Computed values

Q: What does r2SCAN+rVV10 give for Ge3S2Se4 (space group P3m1)?
A: The lowest optical phonon at the zone centre (negative if imaginary) is 20.56 cm⁻¹.

Q: What does DFT-PBEsol give for Mg4TiAg (space group P4/mmm) (on the lattice of Mg4ScAg)?
A: The resistivity times mean free path, ρλ (along c) is 36.56 10⁻¹⁶ Ω m².

Q: What does DFT (r2SCAN) give for Pb5ZnS3Se3 (space group R3)?
A: The electron effective mass is 0.55 m_e.

Task: estimate the LMBJ result for CaZrHf2O7 (space group C2) (-1% biaxial strain in the (001) plane).
Answer: theoretical band gap 6.0 eV

Q: What does DFT (LDA) give for GaGeSb (space group R-3m)?
A: The density of states within about 0.2 eV of the Fermi level is 0.124 states/eV per atom.

Task: estimate the DFT (r2SCAN) result for germanium ditelluride (space group P-3m1).
Answer: density 6.576 g/cm³, mean distance to the nearest neighbour 2.907 Å, lattice constant a 4.162 Å and mean distance from the Ge site to its 6 nearest neighbours 2.907 Å

Task: estimate the PET-OMat-S (machine-learned potential) result for HfScInAl (space group I4/mmm) (remark: without LO-TO splitting).
Answer: highest zone-center phonon 289 cm-1

Q: What does DFT (r2SCAN) give for CsIn3Br4 (space group Cmmm) (in the unit cell of TlIn3Br4)?
A: The lowest optical phonon at the zone centre (negative if imaginary) is -55.20 cm⁻¹, the mean electronic relative permittivity is 4.833 and the long-wavelength refractive index (mean over directions) is 2.199.

Task: estimate the PET-MAD-S 1.6 (machine-learned potential) result for Al6P3As2Sb (space group P3m1) (remark: without LO-TO splitting).
Answer: highest zone-center phonon 458 cm-1

Task: estimate the PET-OMat-S (machine-learned potential) result for InGa3Al4Sb8 (space group R3m).
Answer: bulk modulus 45 GPa

Task: estimate the vdW-DF3-opt1 result for HfRhPtAl (space group I-4m2).
Answer: volume 16 Å³/atom

Task: estimate the HSE06+D3(BJ) result for ZrPt3S4Se4 (space group P3m1).
Answer: volume 20 Å³/atom

Task: estimate the DFT-PBEsol result for CoRuPd4Al6 (space group I4/mmm).
Answer: volume 13 Å³/atom

Q: What does DFT-PBEsol give for InGa2P3 (space group Imm2)?
A: The volume is 22 Å³/atom.

Q: What does r2SCAN+rVV10+SOC give for Cu2Ga2TeS3 (space group C2)?
A: The volume is 20 Å³/atom.

Task: estimate the DFT (r2SCAN) result for w-boron nitride (space group P63mc) (-3% [11-20] uniaxial strain).
Answer: lowest optical phonon at the zone centre (negative if imaginary) 486.0 cm⁻¹, mean lattice thermal conductivity at 300 K 751.4 W/(m K), lattice thermal conductivity across the c axis at 300 K 777.6 W/(m K), lattice thermal conductivity along the c axis at 300 K 699.0 W/(m K) and mean lattice thermal conductivity at 300 K with a single isotope of each element 1466 W/(m K)
As measured, unstrained BN (cubic, F-43m) has a thermal conductivity of 6 W/(cm K) (polycrystal). As measured, unstrained BN (hexagonal (α-BN), P63/mmc) has a thermal conductivity of 2.9 W/(m K) (along c). As measured, unstrained BN (hexagonal) has a thermal conductivity of 3.9 W/(cm K) (polycrystal, in the basal plane, 298 K, compression-annealed pyrolytic, 2.18 g/cm3, 2 deg mosaic spread, steady-state heat flow).